First-principles data

1. clean AlN(10-10) surface, surface Al atom (bonded to 3 N, and to C of the adsorbate; 0.2 Å above the adsorbate-free surface's top heavy atom) beside reacted SiMe3(NHSiMe3) (split into C5H16NSi2 (on Al and N) and CH3 (on Al)), θ = 0.59 nm⁻²: HSE06 ΔSCF on r2SCAN+rVV10 geometries (remark: its lab check passed, but had no case like this; its calibration, in a metal, may not carry over; other products may be lower) Al 2p3/2 binding energy (referenced to the vacuum level of the adsorbate-free surface, calibrated to one measured line) 77.77 eV
2. clean anatase TiO2(101) surface, Al atom (bonded to 3 Cl, and to O of the surface) of intact adsorbed AlCl3, θ = 0.86 nm⁻²: r2SCAN ΔSCF on r2SCAN+rVV10 geometries (remark: its lab check passed, but had no case like this; its calibration, in a metal, may not carry over) Al 2p3/2 binding energy (referenced to the vacuum level of the adsorbate-free surface, calibrated to one measured line) 80.18 eV
3. (101) surface of α-cristobalite SiO2 with a single-silanol density of 4.9 nm⁻², Al atom (bonded to 3 C, and to O of the surface) of intact adsorbed Al(tBu)3, θ = 0.61 nm⁻²: HSE06 ΔSCF on r2SCAN+rVV10 geometries (remark: its lab check passed, but had no case like this; its calibration, in a metal, may not carry over) Al 2p3/2 binding energy (referenced to the vacuum level of the adsorbate-free surface, calibrated to one measured line) 77.54 eV
4. hydroxylated α-Al2O3(0001) surface with 5.1 terminal and 5.1 bridging OH groups per nm², surface Al atom (bonded to 5 O; 1.6 Å below the adsorbate-free surface's top heavy atom) beside reacted BCl3 (split into BCl2 (on O) and Cl (on Al)), θ = 0.73 nm⁻²: r2SCAN ΔSCF on r2SCAN+rVV10 geometries (remark: its lab check passed, but had no case like this; its calibration, in a metal, may not carry over; other products may be lower) Al 2p3/2 binding energy (referenced to the vacuum level of the adsorbate-free surface, calibrated to one measured line) 80.35 eV